Computed values

formula; case; theory; remark; result
amorphous In-Zn oxide (In:Zn = 2:1); "O atom (bonded to 2 In and 2 Zn; to 1 In and 2 Zn without the defect; 2.92 Å from the defect) at two interstitial H from a split H2 (charge 0; as one H on metal and a hydroxyl; the metals nearest to either H are Zn at 1.6 Å, Zn at 2.4 Å, In at 2.5 Å, Zn at 2.6 Å and In at 2.7 Å)"; r2SCAN meta-GGA; "not checked against measurements; a learned potential made the glass; with the core hole its sign may differ"; "initial-state O 1s binding energy relative to the average for oxygen in the defect-free film 0.00 eV; initial-state O 1s core-level binding energy shift relative to the same atom in the defect-free structure 0.36 eV"
a-InGaZnO₄ (cooling rate 3 K/ps); "O atom (bonded to 2 In and 1 Ga; 3.84 Å from the defect) at interstitial H (charge -1; as a hydroxyl; nearest metals Zn at 2.5 Å, In at 2.6 Å, In at 2.7 Å, In at 2.7 Å and In at 2.7 Å)"; r2SCAN meta-GGA; "not checked against measurements; a learned potential made the glass; metals trap two of the electrons, and in HSE06 such forms are almost never as stable as charge +1; includes a lasting rearrangement of the glass; without the cell's charged background, about 0.2 eV higher per unit of positive charge; with the core hole its sign may differ"; "initial-state O 1s binding energy relative to the average for oxygen in the defect-free film 0.05 eV; initial-state O 1s core-level binding energy shift relative to the same atom in the defect-free structure -0.15 eV"
amorphous In-Zn oxide (In:Zn = 1:2); "O atom (bonded to 1 In and 3 Zn; 2.57 Å from the defect) at an O vacancy with one H 2.5 Å away (charge -1; as H on metal; the missing O was bonded to 1 In and 3 Zn; the metals nearest to the vacant site are In at 1.6 Å, Zn at 1.8 Å, Zn at 1.8 Å, Zn at 2.1 Å and In at 3.4 Å)"; r2SCAN meta-GGA; "not checked against measurements; a learned potential made the glass; it may ionize in a larger cell; metals trap two of the electrons, and in HSE06 such forms are almost never as stable as charge +1; without the cell's charged background, about 0.2 eV higher per unit of positive charge; with the core hole its sign may differ"; "initial-state O 1s binding energy relative to the average for oxygen in the defect-free film -0.18 eV; initial-state O 1s core-level binding energy shift relative to the same atom in the defect-free structure -0.09 eV"
amorphous Ga-Zn oxide (Ga:Zn = 5:1); "O atom (bonded to 3 Ga; 3.54 Å from the defect) at an O vacancy holding one H (charge +1; as H on metal; the missing O was bonded to 3 Ga; nearest metals Ga at 1.8 Å, Ga at 1.8 Å, Ga at 2.0 Å, Zn at 2.9 Å and Ga at 3.0 Å)"; r2SCAN meta-GGA; "not checked against measurements; a learned potential made the glass; without the cell's charged background, about 0.2 eV higher per unit of positive charge; with the core hole its sign may differ"; "initial-state O 1s binding energy relative to the average for oxygen in the defect-free film -0.34 eV; initial-state O 1s core-level binding energy shift relative to the same atom in the defect-free structure 0.01 eV"
amorphous In-Ga oxide (In:Ga = 2:1); "O atom (bonded to 4 In; 3.99 Å from the defect) at an O vacancy holding one H (charge -1; as H on metal; the missing O was bonded to 2 In and 1 Ga; nearest metals Ga at 1.9 Å, In at 2.1 Å, In at 2.3 Å, In at 3.2 Å and Ga at 3.3 Å)"; r2SCAN meta-GGA; "not checked against measurements; a learned potential made the glass; metals trap two of the electrons, and in HSE06 such forms are almost never as stable as charge +1; without the cell's charged background, about 0.2 eV higher per unit of positive charge; with the core hole its sign may differ"; "initial-state O 1s binding energy relative to the average for oxygen in the defect-free film -0.09 eV; initial-state O 1s core-level binding energy shift relative to the same atom in the defect-free structure 0.10 eV"
amorphous In-Ga-Zn oxide (In:Ga:Zn = 1:1:2); "O atom (bonded to 1 In, 1 Ga and 1 Zn; 2.61 Å from the defect) at an O vacancy (charge +2; the missing O was bonded to 2 In and 2 Zn; nearest metals Zn at 1.8 Å, In at 2.3 Å, In at 2.3 Å, Zn at 2.8 Å and Ga at 3.3 Å)"; r2SCAN meta-GGA; "not checked against measurements; a learned potential made the glass; without the cell's charged background, about 0.2 eV higher per unit of positive charge; with the core hole its sign may differ"; "initial-state O 1s binding energy relative to the average for oxygen in the defect-free film 0.50 eV; initial-state O 1s core-level binding energy shift relative to the same atom in the defect-free structure 0.14 eV"
Ga₂O₃ (amorphous); "O atom (bonded to 3 Ga; 3.05 Å from the defect) at an O vacancy (charge 0; the missing O was bonded to 3 Ga; nearest metals Ga at 1.4 Å, Ga at 1.5 Å, Ga at 2.8 Å, Ga at 3.2 Å and Ga at 3.3 Å)"; r2SCAN meta-GGA; "not checked against measurements; a learned potential made the glass; with the core hole its sign may differ"; "initial-state O 1s binding energy relative to the average for oxygen in the defect-free film -0.50 eV; initial-state O 1s core-level binding energy shift relative to the same atom in the defect-free structure -0.30 eV"
non-crystalline In–Ga–Zn oxide with [In]:[Ga]:[Zn] = 4:1:1; "O atom (bonded to 3 In and 1 Zn; 3.58 Å from the defect) at interstitial H (charge +1; as a hydroxyl; nearest metals In at 2.5 Å, In at 2.6 Å, In at 2.6 Å, In at 2.7 Å and Ga at 2.8 Å)"; r2SCAN meta-GGA; "not checked against measurements; a learned potential made the glass; without the cell's charged background, about 0.2 eV higher per unit of positive charge; with the core hole its sign may differ"; "initial-state O 1s binding energy relative to the average for oxygen in the defect-free film -0.20 eV; initial-state O 1s core-level binding energy shift relative to the same atom in the defect-free structure -0.04 eV"
amorphous Ga-Zn oxide (Ga:Zn = 2:1); "O atom (bonded to 2 Ga and 2 Zn; 3.64 Å from the defect) at an O vacancy (charge 0; the missing O was bonded to 2 Ga and 1 Zn; nearest metals Zn at 1.6 Å, Ga at 1.7 Å, Ga at 2.4 Å, Ga at 3.1 Å and Ga at 3.2 Å)"; r2SCAN meta-GGA; "not checked against measurements; a learned potential made the glass; with the core hole its sign may differ"; "initial-state O 1s binding energy relative to the average for oxygen in the defect-free film 0.28 eV; initial-state O 1s core-level binding energy shift relative to the same atom in the defect-free structure -0.05 eV"
non-crystalline In–Ga–Zn oxide with [In]:[Ga]:[Zn] = 1:4:1; "O atom (bonded to 3 Ga; 1.97 Å from the defect) at interstitial H (charge +1; as a hydroxyl; nearest metals Ga at 2.5 Å, Ga at 2.6 Å, Ga at 2.6 Å, Ga at 3.1 Å and Ga at 3.2 Å)"; r2SCAN meta-GGA; "not checked against measurements; a learned potential made the glass; without the cell's charged background, about 0.2 eV higher per unit of positive charge; with the core hole its sign may differ"; "initial-state O 1s binding energy relative to the average for oxygen in the defect-free film 0.38 eV; initial-state O 1s core-level binding energy shift relative to the same atom in the defect-free structure 0.41 eV"
non-crystalline In–Ga–Zn oxide with [In]:[Ga]:[Zn] = 2:3:1; "O atom (neighbours Ga at 1.91 Å (which has 4 O), Ga at 2.12 Å (4 O), In at 2.15 Å (5 O), In at 2.57 Å (6 O); 2.4 Å from the defect) at an O vacancy (charge 0; the missing O was bonded to 2 In and 2 Ga; nearest metals In at 1.9 Å, Ga at 1.9 Å, Ga at 2.4 Å, In at 2.4 Å and In at 3.6 Å)"; r2SCAN meta-GGA; "not checked against measurements; a learned potential made the glass; with the core hole its sign may differ"; "initial-state O 1s binding energy relative to the average for oxygen in the defect-free film 0.74 eV; initial-state O 1s core-level binding energy shift relative to the same atom in the defect-free structure 0.28 eV"
non-crystalline In–Ga–Zn oxide with [In]:[Ga]:[Zn] = 3:2:1; "O atom (bonded to 3 In and 1 Zn; 2.55 Å from the defect) at an O vacancy holding one H (charge +1; as H on metal; the missing O was bonded to 2 In and 1 Ga; nearest metals In at 1.9 Å, In at 2.1 Å, Ga at 2.7 Å, Ga at 3.1 Å and Ga at 3.4 Å)"; r2SCAN meta-GGA; "not checked against measurements; a learned potential made the glass; without the cell's charged background, about 0.2 eV higher per unit of positive charge; with the core hole its sign may differ"; "initial-state O 1s binding energy relative to the average for oxygen in the defect-free film -0.19 eV; initial-state O 1s core-level binding energy shift relative to the same atom in the defect-free structure 0.07 eV"
a-InZnO (In:Zn = 1:1); "O atom (bonded to 2 In and 2 Zn; 2.50 Å from the defect) at interstitial H (charge -1; as H on metal; nearest metals Zn at 1.6 Å, Zn at 1.6 Å, In at 2.9 Å, In at 2.9 Å and In at 3.2 Å)"; r2SCAN meta-GGA; "not checked against measurements; a learned potential made the glass; usually not the lowest form at this charge; includes a lasting rearrangement of the glass; without the cell's charged background, about 0.2 eV higher per unit of positive charge; with the core hole its sign may differ"; "initial-state O 1s binding energy relative to the average for oxygen in the defect-free film -0.76 eV; initial-state O 1s core-level binding energy shift relative to the same atom in the defect-free structure -0.43 eV"
non-crystalline In–Ga–Zn oxide with [In]:[Ga]:[Zn] = 1:2:1; "O atom (bonded to 2 In, 1 Ga and 1 Zn; 3.12 Å from the defect) at an O vacancy (charge 0; the missing O was bonded to 2 Ga and 1 Zn; nearest metals Zn at 1.6 Å, Ga at 1.7 Å, Ga at 2.3 Å, Ga at 2.8 Å and Zn at 3.7 Å)"; r2SCAN meta-GGA; "not checked against measurements; a learned potential made the glass; with the core hole its sign may differ"; "initial-state O 1s binding energy relative to the average for oxygen in the defect-free film -0.17 eV; initial-state O 1s core-level binding energy shift relative to the same atom in the defect-free structure -0.03 eV"
a-InZnO (In:Zn = 5:1); "O atom (bonded to 3 In and 1 Zn; to 2 In and 1 Zn without the defect; 3.47 Å from the defect) at an O vacancy (charge 0; the missing O was bonded to 3 In; nearest metals In at 1.5 Å, In at 1.9 Å, In at 2.7 Å, In at 2.8 Å and Zn at 2.9 Å)"; r2SCAN meta-GGA; "not checked against measurements; a learned potential made the glass; with the core hole its sign may differ"; "initial-state O 1s binding energy relative to the average for oxygen in the defect-free film 0.66 eV; initial-state O 1s core-level binding energy shift relative to the same atom in the defect-free structure 0.37 eV"
a-InZnO (In:Zn = 1:5); "O atom (bonded to 1 In and 3 Zn; to 2 In and 2 Zn without the defect; 1.85 Å from the defect) at interstitial H (charge -1; as a hydroxyl; nearest metals Zn at 2.3 Å, Zn at 2.5 Å, Zn at 2.5 Å, Zn at 2.5 Å and In at 2.8 Å)"; r2SCAN meta-GGA; "not checked against measurements; a learned potential made the glass; it may ionize in a larger cell; metals trap two of the electrons, and in HSE06 such forms are almost never as stable as charge +1; includes a lasting rearrangement of the glass; without the cell's charged background, about 0.2 eV higher per unit of positive charge; with the core hole its sign may differ"; "initial-state O 1s binding energy relative to the average for oxygen in the defect-free film -0.73 eV; initial-state O 1s core-level binding energy shift relative to the same atom in the defect-free structure -0.52 eV"
a-GaZnO (Ga:Zn = 1:1); "O atom (bonded to 2 Ga and 1 Zn; 3.59 Å from the defect) at interstitial H (charge +1; as a hydroxyl; nearest metals Ga at 2.4 Å, Ga at 2.5 Å, Ga at 2.6 Å, Zn at 2.9 Å and Zn at 3.1 Å)"; r2SCAN meta-GGA; "not checked against measurements; a learned potential made the glass; includes a lasting rearrangement of the glass; without the cell's charged background, about 0.2 eV higher per unit of positive charge; with the core hole its sign may differ"; "initial-state O 1s binding energy relative to the average for oxygen in the defect-free film -0.12 eV; initial-state O 1s core-level binding energy shift relative to the same atom in the defect-free structure 0.02 eV"
non-crystalline In–Ga–Zn oxide with [In]:[Ga]:[Zn] = 2:1:2; "O atom (bonded to 2 In and 1 Zn; 1.86 Å from the defect) at interstitial H (charge +1; as a hydroxyl; nearest metals In at 2.5 Å, In at 2.5 Å, In at 2.7 Å, Zn at 3.0 Å and In at 3.3 Å)"; r2SCAN meta-GGA; "not checked against measurements; a learned potential made the glass; without the cell's charged background, about 0.2 eV higher per unit of positive charge; with the core hole its sign may differ"; "initial-state O 1s binding energy relative to the average for oxygen in the defect-free film 0.11 eV; initial-state O 1s core-level binding energy shift relative to the same atom in the defect-free structure 0.41 eV"
amorphous In-Ga oxide (In:Ga = 3:1); "O atom (bonded to 3 In and 1 Ga; 3.26 Å from the defect) at interstitial H (charge +1; as a hydroxyl; nearest metals In at 2.4 Å, In at 2.6 Å, In at 2.6 Å, In at 2.8 Å and In at 2.9 Å)"; r2SCAN meta-GGA; "not checked against measurements; a learned potential made the glass; without the cell's charged background, about 0.2 eV higher per unit of positive charge; with the core hole its sign may differ"; "initial-state O 1s binding energy relative to the average for oxygen in the defect-free film -0.21 eV; initial-state O 1s core-level binding energy shift relative to the same atom in the defect-free structure 0.01 eV"
amorphous In-Ga oxide (In:Ga = 1:1); "O atom (bonded to 3 In; 3.98 Å from the defect) at interstitial H (charge +1; as a hydroxyl; nearest metals Ga at 2.4 Å, In at 2.6 Å, In at 2.6 Å, In at 2.7 Å and In at 2.9 Å)"; r2SCAN meta-GGA; "not checked against measurements; a learned potential made the glass; without the cell's charged background, about 0.2 eV higher per unit of positive charge; with the core hole its sign may differ"; "initial-state O 1s binding energy relative to the average for oxygen in the defect-free film -0.17 eV; initial-state O 1s core-level binding energy shift relative to the same atom in the defect-free structure 0.21 eV"
amorphous Ga-Zn oxide (Ga:Zn = 1:5); "O atom (bonded to 1 Ga and 3 Zn; 2.80 Å from the defect) at an O vacancy holding one H (charge -1; as H on metal; the missing O was bonded to 2 Ga and 1 Zn; nearest metals Ga at 1.6 Å, Zn at 2.0 Å, Ga at 2.9 Å, Zn at 3.0 Å and Zn at 3.3 Å)"; r2SCAN meta-GGA; "not checked against measurements; a learned potential made the glass; metals trap two of the electrons, and in HSE06 such forms are almost never as stable as charge +1; without the cell's charged background, about 0.2 eV higher per unit of positive charge; with the core hole its sign may differ"; "initial-state O 1s binding energy relative to the average for oxygen in the defect-free film 0.52 eV; initial-state O 1s core-level binding energy shift relative to the same atom in the defect-free structure 0.10 eV"
non-crystalline In–Ga–Zn oxide with [In]:[Ga]:[Zn] = 2:1:1; "O atom (bonded to 1 In, 2 Ga and 1 Zn; 2.76 Å from the defect) at an O vacancy holding one H (charge -1; as H on metal; the missing O was bonded to 2 In and 1 Ga; nearest metals In at 2.0 Å, In at 2.1 Å, Ga at 2.1 Å, Zn at 2.7 Å and Zn at 3.2 Å)"; r2SCAN meta-GGA; "not checked against measurements; a learned potential made the glass; it may ionize in a larger cell; metals trap two of the electrons, and in HSE06 such forms are almost never as stable as charge +1; without the cell's charged background, about 0.2 eV higher per unit of positive charge; with the core hole its sign may differ"; "initial-state O 1s binding energy relative to the average for oxygen in the defect-free film 0.79 eV; initial-state O 1s core-level binding energy shift relative to the same atom in the defect-free structure 0.10 eV"
a-InGaO (In:Ga = 1:5); "O atom (bonded to 3 Ga; 3.28 Å from the defect) at an O vacancy holding one H (charge -1; as H on metal; the missing O was bonded to 3 Ga; nearest metals Ga at 1.8 Å, Ga at 1.8 Å, Ga at 2.6 Å, Ga at 3.4 Å and Ga at 3.5 Å)"; r2SCAN meta-GGA; "not checked against measurements; a learned potential made the glass; metals trap two of the electrons, and in HSE06 such forms are almost never as stable as charge +1; includes a lasting rearrangement of the glass; without the cell's charged background, about 0.2 eV higher per unit of positive charge; with the core hole its sign may differ"; "initial-state O 1s binding energy relative to the average for oxygen in the defect-free film -0.09 eV; initial-state O 1s core-level binding energy shift relative to the same atom in the defect-free structure -0.14 eV"
amorphous In-Ga oxide (In:Ga = 1:2); O atom (neighbours Ga at 1.91 Å (which has 5 O), In at 2.07 Å (5 O), In at 2.15 Å (7 O)), defect-free, quenched sample 3; r2SCAN meta-GGA; "not checked against measurements; a learned potential made the glass"; initial-state O 1s binding energy relative to the average for oxygen in the defect-free film -0.80 eV